DFT results

Calculations on the complex formed by a Si-for-Al substitution and a Hf-for-Al substitution (SiAl–HfAl) in sapphire (aluminum(III) oxide) (charge -1, spin 1/2, about C3 symmetry, nucleus: O with 3 Al at 1.85 to 1.95 Å and 1 Si at 1.87 Å, 1.87 Å from the atom with the most spin, mean of 3 alike) with r²SCAN on HSE06 geometries (remark: this charge is never the stable one; in a test radical the isotropic part was over 25% off the all-electron value) yield a ¹⁷O isotropic hyperfine coupling constant of -97.9 MHz and a ¹⁷O dipolar hyperfine coupling T (A∥ = a_iso + 2T) of -12.7 MHz.
With r²SCAN on HSE06 geometries, we obtain for the complex formed by a missing O atom and a Si-for-Hf substitution (VO–SiHf) in ferroelectric orthorhombic hafnium(IV) oxide (charge -3, spin 1/2, on the O site with 3 Hf at a mean 2.10 Å, about C1 symmetry, nucleus: O with 1 Si at 1.79 Å and 2 Hf at 2.08 to 2.11 Å, 1.79 Å from the atom with the most spin) (remark: the electron may be partly the host's own; in a test radical the isotropic part was over 25% off the all-electron value) a ¹⁷O isotropic hyperfine coupling constant of -28.4 MHz and a ¹⁷O dipolar hyperfine coupling T (A∥ = a_iso + 2T) of -3.63 MHz.